DFT results

crystal & case & method & remark & energy of the transition state less that on the clean surface, both relative to the gas [eV] \\
\hline
Ru(C2H5)Cp(CO)2* → Ru(C2H4)Cp(CO)2* + H* on Ru(10$\bar{1}$5) with 8.9 co-adsorbed CO per nm² & simulation cell of 1.69 nm² in the surface plane & rev-vdW-DF2 & this method missed its lab check on clean surfaces' barriers; it binds differently on the clean surface & 0.96 \\